Simulation summary

| Crystal | Space group | Case | Theory | Remark | Result |
|---|---|---|---|---|---|
| HfSiO4 | I41/amd | B on Si's site, net spin 2 μB at charge +1 and 1 μB at charge 0 | HISS | the same atoms are lower as another defect; such values missed their lab check | reorganisation energy λ for q = +1, starting at the q = 0 equilibrium geometry 1.58 eV; Huang–Rhys factor on the q = +1 potential energy surface, starting from the q = 0 structure 36; accepting-mode phonon energy ħΩ for charge state +1, along the +1/0 configuration coordinate 38 meV; reorganisation energy λ for q = 0, starting at the q = +1 equilibrium geometry 1.66 eV; Huang–Rhys factor on the q = 0 potential energy surface, starting from the q = +1 structure 43; accepting-mode phonon energy ħΩ for charge state 0, along the +1/0 configuration coordinate 34 meV |
| alpha-GaN | - | defect pair of a N-site vacancy and Mn on the Ga site, total spin moment of 4 μB in the +1 charge state and 5 μB in the 0 charge state, with a metastable structure in the +1 charge state | DD-r2SCAN | such values missed their lab check | reorganisation energy λ for q = +1, starting at the q = 0 equilibrium geometry 0.59 eV; Huang–Rhys factor on the q = +1 potential energy surface, starting from the q = 0 structure 17; accepting-mode phonon energy ħΩ for charge state +1, along the +1/0 configuration coordinate 30 meV; reorganisation energy λ for q = 0, starting at the q = +1 equilibrium geometry 0.77 eV; Huang–Rhys factor on the q = 0 potential energy surface, starting from the q = +1 structure 21; accepting-mode phonon energy ħΩ for charge state 0, along the +1/0 configuration coordinate 32 meV |
| MgO | Fm-3m | Pd on the Mg site, spin-polarized, total moment 1 μB at charge state -1 and 0 μB at charge state -2 | HISS | such values missed their lab check | reorganisation energy λ for q = -1, starting at the q = -2 equilibrium geometry 1.50 eV; Huang–Rhys factor on the q = -1 potential energy surface, starting from the q = -2 structure 33; accepting-mode phonon energy ħΩ for charge state -1, along the -1/-2 configuration coordinate 38 meV; reorganisation energy λ for q = -2, starting at the q = -1 equilibrium geometry 1.44 eV; Huang–Rhys factor on the q = -2 potential energy surface, starting from the q = -1 structure 33; accepting-mode phonon energy ħΩ for charge state -2, along the -1/-2 configuration coordinate 36 meV |
| baddeleyite (ZrO2) | - | Ga on the Zr site, spin-polarized, total moment 1 μB at charge state 0 and 0 μB at charge state -1 | HISS | the same atoms are lower as another defect; such values missed their lab check | reorganisation energy λ for q = 0, starting at the q = -1 equilibrium geometry 1.53 eV; Huang–Rhys factor on the q = 0 potential energy surface, starting from the q = -1 structure 43; accepting-mode phonon energy ħΩ for charge state 0, along the 0/-1 configuration coordinate 31 meV; reorganisation energy λ for q = -1, starting at the q = 0 equilibrium geometry 1.58 eV; Huang–Rhys factor on the q = -1 potential energy surface, starting from the q = 0 structure 44; accepting-mode phonon energy ħΩ for charge state -1, along the 0/-1 configuration coordinate 32 meV |
| zincblende InP | - | Ag on the In site, spin-polarized, total moment 1 μB at charge state -1 and 0 μB at charge state -2 | HSE06 | such values missed their lab check | reorganisation energy λ for q = -1, starting at the q = -2 equilibrium geometry 0.12 eV; Huang–Rhys factor on the q = -1 potential energy surface, starting from the q = -2 structure 8.3; accepting-mode phonon energy ħΩ for charge state -1, along the -1/-2 configuration coordinate 12 meV; reorganisation energy λ for q = -2, starting at the q = -1 equilibrium geometry 0.13 eV; Huang–Rhys factor on the q = -2 potential energy surface, starting from the q = -1 structure 8.8; accepting-mode phonon energy ħΩ for charge state -2, along the -1/-2 configuration coordinate 13 meV |
| A-La2O3 | - | Cu on the La site, spin-polarized, total moment 0 μB at charge state 0 and 1 μB at charge state -1 | HSE06 | it has rearranged away from the named sites; such values missed their lab check | reorganisation energy λ for q = 0, starting at the q = -1 equilibrium geometry 1.22 eV; Huang–Rhys factor on the q = 0 potential energy surface, starting from the q = -1 structure 28; accepting-mode phonon energy ħΩ for charge state 0, along the 0/-1 configuration coordinate 39 meV; reorganisation energy λ for q = -1, starting at the q = 0 equilibrium geometry 1.28 eV; Huang–Rhys factor on the q = -1 potential energy surface, starting from the q = 0 structure 34; accepting-mode phonon energy ħΩ for charge state -1, along the 0/-1 configuration coordinate 33 meV |
| rhombohedral perovskite AlLaO3 | - | Co on the Al site, spin-polarized, total moment 1 μB at charge state +1 and 0 μB at charge state 0 | DD-r2SCAN | a lower electronic state was found; such values missed their lab check | reorganisation energy λ for q = +1, starting at the q = 0 equilibrium geometry 0.81 eV; Huang–Rhys factor on the q = +1 potential energy surface, starting from the q = 0 structure 14; accepting-mode phonon energy ħΩ for charge state +1, along the +1/0 configuration coordinate 47 meV; reorganisation energy λ for q = 0, starting at the q = +1 equilibrium geometry 0.84 eV; Huang–Rhys factor on the q = 0 potential energy surface, starting from the q = +1 structure 15; accepting-mode phonon energy ħΩ for charge state 0, along the +1/0 configuration coordinate 48 meV |
| cubic In2O3 | - | Ag on the In site, In site, CN = 6 (O), d_avg = 2.19 Å, M = 1 μB (q = +1), 0 μB (q = 0), metastable at q = +1 | HISS | such values missed their lab check | reorganisation energy λ for q = +1, starting at the q = 0 equilibrium geometry 0.90 eV; Huang–Rhys factor on the q = +1 potential energy surface, starting from the q = 0 structure 28; accepting-mode phonon energy ħΩ for charge state +1, along the +1/0 configuration coordinate 28 meV; reorganisation energy λ for q = 0, starting at the q = +1 equilibrium geometry 1.06 eV; Huang–Rhys factor on the q = 0 potential energy surface, starting from the q = +1 structure 30; accepting-mode phonon energy ħΩ for charge state 0, along the +1/0 configuration coordinate 32 meV |
| InGaZnO4 | P2/m | Li on Zn's site next to Si on Ga's site, with its cations ordered, net spin 1 μB at charge +1 and 0 μB at charge 0 | HSE06 | from an extrapolated curve; such values missed their lab check | reorganisation energy λ for q = +1, starting at the q = 0 equilibrium geometry 1.29 eV; Huang–Rhys factor on the q = +1 potential energy surface, starting from the q = 0 structure 46 |
| rutile (TiO2) | - | Os on the Ti site, spin-polarized, total moment 1 μB at charge state -1 and 0 μB at charge state -2 | DD-r2SCAN | the spin is unsure; depends on the cell's size; such values missed their lab check | reorganisation energy λ for q = -1, starting at the q = -2 equilibrium geometry 0.47 eV; Huang–Rhys factor on the q = -1 potential energy surface, starting from the q = -2 structure 16; accepting-mode phonon energy ħΩ for charge state -1, along the -1/-2 configuration coordinate 16 meV; reorganisation energy λ for q = -2, starting at the q = -1 equilibrium geometry 0.44 eV; Huang–Rhys factor on the q = -2 potential energy surface, starting from the q = -1 structure 14; accepting-mode phonon energy ħΩ for charge state -2, along the -1/-2 configuration coordinate 17 meV |
| α-Al2O3 | R-3c | defect pair of an O-site vacancy and Ga on the Al site, total spin moment of 0 μB in the +2 charge state and 1 μB in the +1 charge state, with a metastable structure in the +1 charge state | DD-r2SCAN | one charge is never the lowest (negative U); such values missed their lab check | reorganisation energy λ for q = +2, starting at the q = +1 equilibrium geometry 1.59 eV; Huang–Rhys factor on the q = +2 potential energy surface, starting from the q = +1 structure 27; accepting-mode phonon energy ħΩ for charge state +2, along the +2/+1 configuration coordinate 52 meV; reorganisation energy λ for q = +1, starting at the q = +2 equilibrium geometry 1.59 eV; Huang–Rhys factor on the q = +1 potential energy surface, starting from the q = +2 structure 27; accepting-mode phonon energy ħΩ for charge state +1, along the +2/+1 configuration coordinate 52 meV |
| Si-I | - | defect pair of a Cr interstitial and a substitutional C dopant, total spin moment of 5 μB in the +1 charge state and 4 μB in the 0 charge state, with a metastable structure in the 0 charge state | HISS | the pair isn't bound at some charges; a lower electronic state isn't ruled out; such values missed their lab check | reorganisation energy λ for q = +1, starting at the q = 0 equilibrium geometry 0.05 eV; Huang–Rhys factor on the q = +1 potential energy surface, starting from the q = 0 structure 2.0; accepting-mode phonon energy ħΩ for charge state +1, along the +1/0 configuration coordinate 26 meV; reorganisation energy λ for q = 0, starting at the q = +1 equilibrium geometry 0.03 eV; Huang–Rhys factor on the q = 0 potential energy surface, starting from the q = +1 structure 1.5; accepting-mode phonon energy ħΩ for charge state 0, along the +1/0 configuration coordinate 21 meV |
| m-HfO2 | - | defect pair of Si on the Hf site and Nb on the Hf site, total spin moment of 2 μB in the -1 charge state and 1 μB in the -2 charge state, with a metastable structure in the -2 charge state | DD-r2SCAN | such values missed their lab check | reorganisation energy λ for q = -1, starting at the q = -2 equilibrium geometry 0.97 eV; Huang–Rhys factor on the q = -1 potential energy surface, starting from the q = -2 structure 26; accepting-mode phonon energy ħΩ for charge state -1, along the -1/-2 configuration coordinate 30 meV; accepting-mode phonon energy ħΩ for charge state -2, along the -1/-2 configuration coordinate 27 meV |
| 4H-SiC | P63mc | C on Si's site next to Cl on C's site, on the hexagonal site of C and the quasi-cubic site of Si, net spin 1 μB at charge +2 and 0 μB at charge +1, in a metastable form at charge +2 | DD-r2SCAN | such values missed their lab check | reorganisation energy λ for q = +2, starting at the q = +1 equilibrium geometry 0.77 eV; Huang–Rhys factor on the q = +2 potential energy surface, starting from the q = +1 structure 12; accepting-mode phonon energy ħΩ for charge state +2, along the +2/+1 configuration coordinate 61 meV; reorganisation energy λ for q = +1, starting at the q = +2 equilibrium geometry 0.47 eV; Huang–Rhys factor on the q = +1 potential energy surface, starting from the q = +2 structure 7.6; accepting-mode phonon energy ħΩ for charge state +1, along the +2/+1 configuration coordinate 56 meV |
| w-AlN | - | Re on the Al site, total spin moment of 4 μB in the 0 charge state and 5 μB in the -1 charge state, with a metastable structure in the 0 charge state | HSE06 | such values missed their lab check | reorganisation energy λ for q = 0, starting at the q = -1 equilibrium geometry 0.88 eV; Huang–Rhys factor on the q = 0 potential energy surface, starting from the q = -1 structure 33; accepting-mode phonon energy ħΩ for charge state 0, along the 0/-1 configuration coordinate 22 meV; reorganisation energy λ for q = -1, starting at the q = 0 equilibrium geometry 0.92 eV; Huang–Rhys factor on the q = -1 potential energy surface, starting from the q = 0 structure 32; accepting-mode phonon energy ħΩ for charge state -1, along the 0/-1 configuration coordinate 24 meV |
| C | Fd-3m | divacancy, spin-polarized, total moment 0 μB at charge state +2 and 1 μB at charge state +1 | DD-r2SCAN | such values missed their lab check | reorganisation energy λ for q = +2, starting at the q = +1 equilibrium geometry 0.11 eV; Huang–Rhys factor on the q = +2 potential energy surface, starting from the q = +1 structure 1.5; accepting-mode phonon energy ħΩ for charge state +2, along the +2/+1 configuration coordinate 75 meV; reorganisation energy λ for q = +1, starting at the q = +2 equilibrium geometry 0.11 eV; Huang–Rhys factor on the q = +1 potential energy surface, starting from the q = +2 structure 1.5; accepting-mode phonon energy ħΩ for charge state +1, along the +2/+1 configuration coordinate 77 meV |
| cubic GaP | - | P-site vacancy, spin-polarized, total moment 0 μB at charge state +3 and 1 μB at charge state +2 | r2SCAN | one charge is never the lowest (negative U); one charge would lose its carrier to a band; such values missed their lab check | reorganisation energy λ for q = +3, starting at the q = +2 equilibrium geometry 0.41 eV; Huang–Rhys factor on the q = +3 potential energy surface, starting from the q = +2 structure 29; accepting-mode phonon energy ħΩ for charge state +3, along the +3/+2 configuration coordinate 14 meV; reorganisation energy λ for q = +2, starting at the q = +3 equilibrium geometry 0.34 eV; Huang–Rhys factor on the q = +2 potential energy surface, starting from the q = +3 structure 26; accepting-mode phonon energy ħΩ for charge state +2, along the +3/+2 configuration coordinate 13 meV |
| ordered Hf0.5Zr0.5O2 | Pc | N interstitial, total spin moment of 0 μB in the +3 charge state and 1 μB in the +2 charge state, with a metastable structure in the +3 charge state | HSE06 | such values missed their lab check | reorganisation energy λ for q = +3, starting at the q = +2 equilibrium geometry 1.46 eV; Huang–Rhys factor on the q = +3 potential energy surface, starting from the q = +2 structure 37; accepting-mode phonon energy ħΩ for charge state +3, along the +3/+2 configuration coordinate 35 meV; reorganisation energy λ for q = +2, starting at the q = +3 equilibrium geometry 1.42 eV; Huang–Rhys factor on the q = +2 potential energy surface, starting from the q = +3 structure 32; accepting-mode phonon energy ħΩ for charge state +2, along the +3/+2 configuration coordinate 40 meV |
| rutile SnO2 | P42/mnm | Mn on Sn's site, net spin 3 μB at charge 0 and 4 μB at charge -1 | DD-r2SCAN | such values missed their lab check | reorganisation energy λ for q = 0, starting at the q = -1 equilibrium geometry 1.11 eV; Huang–Rhys factor on the q = 0 potential energy surface, starting from the q = -1 structure 20; accepting-mode phonon energy ħΩ for charge state 0, along the 0/-1 configuration coordinate 51 meV; reorganisation energy λ for q = -1, starting at the q = 0 equilibrium geometry 1.21 eV; Huang–Rhys factor on the q = -1 potential energy surface, starting from the q = 0 structure 23; accepting-mode phonon energy ħΩ for charge state -1, along the 0/-1 configuration coordinate 48 meV |
| alpha-quartz SiO2 | - | F interstitial, spin-polarized, total moment 1 μB at charge state 0 and 0 μB at charge state -1 | HSE06 | such values missed their lab check | reorganisation energy λ for q = 0, starting at the q = -1 equilibrium geometry 1.28 eV; Huang–Rhys factor on the q = 0 potential energy surface, starting from the q = -1 structure 41; accepting-mode phonon energy ħΩ for charge state 0, along the 0/-1 configuration coordinate 25 meV; reorganisation energy λ for q = -1, starting at the q = 0 equilibrium geometry 2.02 eV; Huang–Rhys factor on the q = -1 potential energy surface, starting from the q = 0 structure 55; accepting-mode phonon energy ħΩ for charge state -1, along the 0/-1 configuration coordinate 33 meV |
| B4 ZnO | - | C on the O site, total spin moment of 1 μB in the +3 charge state and 0 μB in the +2 charge state, with a metastable structure in the +3 charge state | DD-r2SCAN | one charge is never the lowest (negative U); such values missed their lab check | reorganisation energy λ for q = +3, starting at the q = +2 equilibrium geometry 1.04 eV; Huang–Rhys factor on the q = +3 potential energy surface, starting from the q = +2 structure 67; accepting-mode phonon energy ħΩ for charge state +3, along the +3/+2 configuration coordinate 13 meV; reorganisation energy λ for q = +2, starting at the q = +3 equilibrium geometry 1.08 eV; Huang–Rhys factor on the q = +2 potential energy surface, starting from the q = +3 structure 58; accepting-mode phonon energy ħΩ for charge state +2, along the +3/+2 configuration coordinate 16 meV |
| ZrSiO4 | I41/amd | vacancy of O, net spin 1 μB at charge -1 and 0 μB at charge -2, in a metastable form at charge -1 | HSE06 | the spin is unsure; a lower electronic state was found; such values missed their lab check | reorganisation energy λ for q = -1, starting at the q = -2 equilibrium geometry 0.98 eV; Huang–Rhys factor on the q = -1 potential energy surface, starting from the q = -2 structure 28; accepting-mode phonon energy ħΩ for charge state -1, along the -1/-2 configuration coordinate 28 meV; reorganisation energy λ for q = -2, starting at the q = -1 equilibrium geometry 0.93 eV; Huang–Rhys factor on the q = -2 potential energy surface, starting from the q = -1 structure 24; accepting-mode phonon energy ħΩ for charge state -2, along the -1/-2 configuration coordinate 31 meV |
| beta-Si3N4 | - | defect pair of a N-site vacancy and C on the Si site, N site, CN = 3 (Si), d_avg = 1.73 Å, M = 1 μB (q = 0), 0 μB (q = -1), metastable at q = -1 | HSE06 | such values missed their lab check | reorganisation energy λ for q = 0, starting at the q = -1 equilibrium geometry 1.73 eV; Huang–Rhys factor on the q = 0 potential energy surface, starting from the q = -1 structure 40; accepting-mode phonon energy ħΩ for charge state 0, along the 0/-1 configuration coordinate 39 meV; reorganisation energy λ for q = -1, starting at the q = 0 equilibrium geometry 1.20 eV; Huang–Rhys factor on the q = -1 potential energy surface, starting from the q = 0 structure 26; accepting-mode phonon energy ħΩ for charge state -1, along the 0/-1 configuration coordinate 41 meV |
| cubic ZnS | - | S-site vacancy, spin-polarized, total moment 1 μB at charge state -1 and 0 μB at charge state -2 | HISS | such values missed their lab check | reorganisation energy λ for q = -1, starting at the q = -2 equilibrium geometry 0.63 eV; Huang–Rhys factor on the q = -1 potential energy surface, starting from the q = -2 structure 34; accepting-mode phonon energy ħΩ for charge state -1, along the -1/-2 configuration coordinate 17 meV; reorganisation energy λ for q = -2, starting at the q = -1 equilibrium geometry 0.67 eV; Huang–Rhys factor on the q = -2 potential energy surface, starting from the q = -1 structure 31; accepting-mode phonon energy ħΩ for charge state -2, along the -1/-2 configuration coordinate 20 meV |